| Compound | Space group | System | Method | Remark | Surface energy per unit area [J/m2] |
|---|---|---|---|---|---|
| (010) monoclinic intermetallic Nb4W3 surface | Cm, monoclinic | 6.4-Å-thick slab | PET-OMAD-S (machine-learned potential) | - | 3.20 |
| V2Mn3Al | P4/mmm | (101) surface, 8.2 Å film | r²SCAN | doubtful | 2.18 |